We ran HSE06 on r²SCAN geometries on an O atom (bonded to 1 In, 1 Ga and 1 Zn; 3.15 Å from the defect) at interstitial H (charge -1; as a hydroxyl; nearest metals Ga at 2.3 Å, In at 2.5 Å, In at 2.7 Å, In at 2.9 Å and Zn at 3.2 Å) in non-crystalline In–Ga–Zn oxide with [In]:[Ga]:[Zn] = 2:2:1 (remark: such values missed their lab check; a learned potential made the glass; metals trap two of the electrons, and in HSE06 such forms are almost never as stable as charge +1) and found that its quadrupole coupling C_Q of ¹⁷O is -6.19 MHz.